{"formula": "cubic IrAl", "sg": "Pm-3m", "case": "interstitial I atom, HI/H2 atmosphere at 1 bar per gas, in the absence of compound formation", "xc": "r2SCAN+rVV10 on rescaled r2SCAN geometries", "remark": "not checked against measurements; the real crystal is probably full of vacancies, unlike this ideal one; the small cell strains the interstitial, raising its energy", "log10 of the equilibrium concentration of dissolved I in atoms per host atom at 100 °C": -199.1, "log10 of the equilibrium concentration of dissolved I in atoms per host atom at 400 °C": -112.6, "log10 of the equilibrium concentration of dissolved I in atoms per host atom at 800 °C": -72.5}